{"formula": "a single Fe adatom on Mo(211)", "xc": "GGA-PBEsol", "remark": "the same calculation in r2SCAN+rVV10 missed its lab check on barriers", "surface migration energy by the hopping mechanism, easiest direction [eV]": 0.486, "exchange diffusion barrier with a surface atom [eV]": 1.365}
{"formula": "Nb/Ir(111) (single adatom)", "xc": "r²SCAN+rVV10", "remark": "this method missed its lab check on barriers", "surface migration energy by the hopping mechanism, easiest direction [eV]": 0.506}
{"formula": "Pb/Pd(111) (single adatom)", "xc": "r²SCAN+rVV10", "remark": "this method missed its lab check on barriers; the slab's magnetism may be an artefact", "surface migration energy by the hopping mechanism, easiest direction [eV]": 0.112}
{"formula": "single Co adatom on monolayer h-BN under 3% of biaxial tension", "xc": "r²SCAN+rVV10", "remark": "this method missed its lab check on barriers", "surface migration energy by the hopping mechanism, easiest direction [eV]": 0.152}
{"formula": "a single Ti adatom on Co(0001) under 1.5% of biaxial compression", "xc": "RPBE", "remark": "not checked against measurements", "surface migration energy by the hopping mechanism, easiest direction [eV]": 0.171}
{"formula": "a single W adatom on Ta(110) with W in a quarter of its top layer", "xc": "r²SCAN+rVV10", "remark": "not checked against measurements; the added element's arrangement is assumed", "surface migration energy by the hopping mechanism, easiest direction [eV]": 1.467}
{"formula": "Mn/Ti(0001) (single adatom)", "xc": "GGA-PBEsol", "remark": "the same calculation in r2SCAN+rVV10 missed its lab check on barriers; a lower route may have been missed; the program warned about an electronic state; functionals disagree on its spin", "surface migration energy by the hopping mechanism, easiest direction [eV]": 0.136}
{"formula": "Ti/W(100) (single adatom)", "xc": "RPBE", "remark": "the same calculation in r2SCAN+rVV10 missed its lab check on barriers", "surface migration energy by the hopping mechanism, easiest direction [eV]": 1.105, "ΔE_hop, second easiest direction [eV]": 1.235}
{"formula": "single indium adatom on a bare TaC(100) surface", "xc": "rev-vdW-DF2", "remark": "the same calculation in r2SCAN+rVV10 missed its lab check on barriers", "surface migration energy by the hopping mechanism, easiest direction [eV]": 0.168}
{"formula": "Ge/Zr(0001) (single adatom)", "xc": "GGA-PBEsol", "remark": "the same calculation in r2SCAN+rVV10 missed its lab check on barriers", "surface migration energy by the hopping mechanism, easiest direction [eV]": 0.131}
{"formula": "single aluminum atom supported on bare m-ZrO2(-111)", "xc": "HSE06//r²SCAN+rVV10", "remark": "the same calculation in r2SCAN+rVV10 missed its lab check on barriers", "surface migration energy by the hopping mechanism, easiest direction [eV]": 0.953, "ΔE_hop, second easiest direction [eV]": 1.100}
{"formula": "single Mo atom adsorbed on the Al(111) surface at a biaxial tensile strain of 3%", "xc": "r²SCAN+rVV10", "remark": "not checked against measurements; functionals disagree on its spin", "surface migration energy by the hopping mechanism, easiest direction [eV]": 0.289, "exchange diffusion barrier with a surface atom [eV]": 0.165}
{"formula": "single Ag adatom on θ-TaN(0001) where NH fills every position of the next N", "xc": "rev-vdW-DF2", "remark": "the same calculation in r2SCAN+rVV10 missed its lab check on barriers; an idealized termination", "surface migration energy by the hopping mechanism, easiest direction [eV]": 0.017}
{"formula": "Mg₁ on H-passivated diamond(111) (one H per top C atom)", "xc": "rev-vdW-DF2", "remark": "the same calculation in r2SCAN+rVV10 missed its lab check on barriers; a barrier under about 0.01 eV isn't resolved", "surface migration energy by the hopping mechanism, easiest direction [eV]": 0.000}
{"formula": "a single O adatom on bare CoSi2(111), ending in a Si-Co-Si trilayer", "xc": "r²SCAN+rVV10", "remark": "this method missed its lab check on barriers", "surface migration energy by the hopping mechanism, easiest direction [eV]": 0.542}
{"formula": "one Al adatom on the Rh(111) surface biaxially compressed by 1.5%", "xc": "GGA-PBEsol", "remark": "not checked against measurements", "surface migration energy by the hopping mechanism, easiest direction [eV]": 0.181}
{"formula": "single gallium adatom on a bare InP(110) surface", "xc": "HSE06//r²SCAN+rVV10", "remark": "the same calculation in r2SCAN+rVV10 missed its lab check on barriers", "surface migration energy by the hopping mechanism, easiest direction [eV]": 0.122, "ΔE_hop, second easiest direction [eV]": 0.324}
{"formula": "P/Cu(110) (single adatom)", "xc": "r²SCAN+rVV10", "remark": "this method missed its lab check on barriers", "surface migration energy by the hopping mechanism, easiest direction [eV]": 0.420, "ΔE_hop, second easiest direction [eV]": 1.684}
{"formula": "one molybdenum atom adsorbed on the bare (0001) face of β-phase Si3N4", "xc": "rev-vdW-DF2", "remark": "the same calculation in r2SCAN+rVV10 missed its lab check on barriers; the surface is metastable, as it has a lower form", "surface migration energy by the hopping mechanism, easiest direction [eV]": 2.776}
{"formula": "a single As adatom on bare GaAs(110)", "xc": "GGA-PBEsol", "remark": "the same calculation in r2SCAN+rVV10 missed its lab check on barriers; a lower route may have been missed", "surface migration energy by the hopping mechanism, easiest direction [eV]": 0.798, "ΔE_hop, second easiest direction [eV]": 1.026}
{"formula": "Sn/Ru(0001) (single adatom)", "xc": "GGA-PBEsol", "remark": "the same calculation in r2SCAN+rVV10 missed its lab check on barriers", "surface migration energy by the hopping mechanism, easiest direction [eV]": 0.100}
{"formula": "Sn/Ni(111) (single adatom)", "xc": "RPBE", "remark": "the same calculation in r2SCAN+rVV10 missed its lab check on barriers", "surface migration energy by the hopping mechanism, easiest direction [eV]": 0.053}
{"formula": "Pt adatom on single-layer 1T-SnS2", "xc": "HSE06//r²SCAN+rVV10", "remark": "the same calculation in r2SCAN+rVV10 missed its lab check on barriers", "surface migration energy by the hopping mechanism, easiest direction [eV]": 1.811}
{"formula": "Zn/Os(0001) (single adatom)", "xc": "RPBE", "remark": "the same calculation in r2SCAN+rVV10 missed its lab check on barriers", "surface migration energy by the hopping mechanism, easiest direction [eV]": 0.101}
{"formula": "a single Al adatom on bare MgO(100)", "xc": "HSE06//r²SCAN+rVV10", "remark": "the same calculation in r2SCAN+rVV10 missed its lab check on barriers", "surface migration energy by the hopping mechanism, easiest direction [eV]": 0.441}
{"formula": "single tin adatom on a bare GaN(10-10) surface", "xc": "GGA-PBEsol", "remark": "the same calculation in r2SCAN+rVV10 missed its lab check on barriers", "surface migration energy by the hopping mechanism, easiest direction [eV]": 0.373, "ΔE_hop, second easiest direction [eV]": 1.421}